cubic diamond (carbon), substitutional Ge dopant (Ge_C), in its lowest form at each charge by DD-r2SCAN -> isotropic principal value of the elastic dipole (positive if it expands the crystal) (charge 0) 31.9 eV
zincblende SiGe in #216, Zn in an interstitial position (Zn_i), an ordered alloy, in its lowest form at each charge by DD-r2SCAN (remark: not checked against measurements) -> isotropic principal value of the elastic dipole (positive if it expands the crystal) (charge 0) 7.2 eV
3C-elemental silver, substitutional Au dopant (Au_Ag) by PBEsol (remark: this method missed its lab check) -> isotropic principal value of the elastic dipole (positive if it expands the crystal) 0.2 eV
fluorite-type cobalt disilicide in #225, Pd replacing Co (Pd_Co) by RPBE (remark: not checked against measurements) -> isotropic principal value of the elastic dipole (positive if it expands the crystal) 9.2 eV
B2 ruthenium aluminide, Cd replacing Ru (Cd_Ru) by RPBE (remark: not checked against measurements) -> isotropic principal value of the elastic dipole (positive if it expands the crystal) 8.5 eV
L12 Al3Sc in Pm-3m, Fe on Sc's site by RPBE (remark: not checked against measurements) -> isotropic principal value of the elastic dipole (positive if it expands the crystal) -4.7 eV
Rh in Fm-3m, Ta on Rh's site by PBEsol (remark: this method missed its lab check) -> isotropic principal value of the elastic dipole (positive if it expands the crystal) 6.5 eV
B2 NiAl in Pm-3m, In on Ni's site by RPBE (remark: not checked against measurements) -> isotropic principal value of the elastic dipole (positive if it expands the crystal) 13.7 eV
diamond cubic silicon in #227, Zr in an interstitial position (Zr_i), in the lowest form on its migration path by PBEsol (remark: the same calculation in r2SCAN missed its lab check) -> isotropic principal value of the elastic dipole (positive if it expands the crystal) (charge +1, Fermi level at the valence band top) 8.2 eV
platinum in #225, substitutional Sn dopant (Sn_Pt) by RPBE (remark: the same calculation in PBEsol missed its lab check) -> isotropic principal value of the elastic dipole (positive if it expands the crystal) 6.2 eV
delta-titanium mononitride, Si replacing N (Si_N) by PBEsol (remark: not checked against measurements) -> isotropic principal value of the elastic dipole (positive if it expands the crystal) 22.4 eV
α-tungsten, substitutional Ag dopant (Ag_W) by r²SCAN (remark: the same calculation in PBEsol missed its lab check) -> isotropic principal value of the elastic dipole (positive if it expands the crystal) 2.0 eV
face-centered cubic cobalt, substitutional Au dopant (Au_Co) by PBEsol (remark: the same calculation in RPBE missed its lab check) -> isotropic principal value of the elastic dipole (positive if it expands the crystal) 10.5 eV
niobium metal in #229, substitutional Mg dopant (Mg_Nb) by RPBE (remark: the same calculation in PBEsol missed its lab check) -> isotropic principal value of the elastic dipole (positive if it expands the crystal) 2.2 eV
CaF2-type nickel disilicide, In replacing Ni (In_Ni) by PBEsol (remark: not checked against measurements) -> isotropic principal value of the elastic dipole (positive if it expands the crystal) 25.1 eV
cubic gallium(III) arsenide, Cu replacing Ga (Cu_Ga), in its lowest form at each charge by HSE06 -> isotropic principal value of the elastic dipole (positive if it expands the crystal) (charge -2, Fermi level at the valence band top) -1.5 eV
cubic tantalum monocarbide, Mn replacing Ta (Mn_Ta) by PBEsol (remark: not checked against measurements) -> isotropic principal value of the elastic dipole (positive if it expands the crystal) -7.3 eV
zinc-blende GaP in F-43m, interstitial F, in the lowest form on its migration path by PBEsol (remark: not checked against measurements) -> isotropic principal value of the elastic dipole (positive if it expands the crystal) (charge -1, Fermi level at the valence band top) 3.3 eV
3C-silicon carbide, Co replacing Si (Co_Si), in its lowest form at each charge by r²SCAN (remark: not checked against measurements) -> isotropic principal value of the elastic dipole (positive if it expands the crystal) (charge +1, Fermi level at the valence band top) -0.4 eV
diamond-cubic germanium, substitutional Sn dopant (Sn_Ge), in its lowest form at each charge by r²SCAN -> isotropic principal value of the elastic dipole (positive if it expands the crystal) (charge 0) 4.9 eV
fcc copper, substitutional Mn dopant (Mn_Cu) by PBEsol (remark: this method missed its lab check) -> isotropic principal value of the elastic dipole (positive if it expands the crystal) 2.3 eV
rocksalt titanium monocarbide in #225, Cr replacing Ti (Cr_Ti) by RPBE (remark: not checked against measurements) -> isotropic principal value of the elastic dipole (positive if it expands the crystal) -5.6 eV
fcc nickel, substitutional Mn dopant (Mn_Ni) by RPBE (remark: this method missed its lab check) -> isotropic principal value of the elastic dipole (positive if it expands the crystal) 2.4 eV
zincblende indium(III) phosphide, Cu replacing In (Cu_In), in its lowest form at each charge by r²SCAN -> isotropic principal value of the elastic dipole (positive if it expands the crystal) (charge -2, Fermi level at the valence band top) -7.6 eV
magnesia in #225, Pt replacing Mg (Pt_Mg), in its lowest form at each charge by DD-r2SCAN (remark: the supercell may bias an open shell's anisotropy; not checked against measurements) -> isotropic principal value of the elastic dipole (positive if it expands the crystal) (charge 0) 8.5 eV
face-centered cubic gold, substitutional Re dopant (Re_Au) by PBEsol (remark: this method missed its lab check) -> isotropic principal value of the elastic dipole (positive if it expands the crystal) -2.3 eV
Mo in Im-3m, Zr on Mo's site by PBEsol (remark: this method missed its lab check) -> isotropic principal value of the elastic dipole (positive if it expands the crystal) 7.7 eV
c-boron nitride, Sc replacing B (Sc_B), in its lowest form at each charge by DD-r2SCAN (remark: not checked against measurements) -> isotropic principal value of the elastic dipole (positive if it expands the crystal) (charge 0) 34.6 eV
Al in Fm-3m, Sn on Al's site by PBEsol (remark: this method missed its lab check) -> isotropic principal value of the elastic dipole (positive if it expands the crystal) 5.7 eV